Benchmark for hcp Mg

C11. Calculations give 67 GPa with LDA, 59.5 GPa with PET-OMat-S (machine-learned potential), 60.9 GPa with PBE, 72.9 GPa with HSE06+D3, 61.2 GPa with optB86b-vdW, 56.24 GPa with EAM (force field), 65.52 GPa with PBEsol, 69.9 GPa with PBE0, 59.2 GPa with revPBE, 69 GPa with PBE+D3, 61 GPa with BEEF-vdW, 63.2 GPa with HSEsol, 63.08 GPa with MEAM (force field) and 70.01 GPa with r²SCAN. Measurements give 59.7 GPa (hexagonal, single crystal, 293 K, ultrasonic).

Cohesive energy. Calculations give 1.71 eV/atom with r²SCAN and 1.82 eV/atom with r2SCAN+rVV10. Experiment gives 35 kcal/mol, or 1.52 eV per atom (298 K), 1.56 eV per atom (sublimation enthalpy), 146 kJ/mol, or 1.51 eV per atom (sublimation enthalpy) and 1.55 eV per atom (heat of sublimation).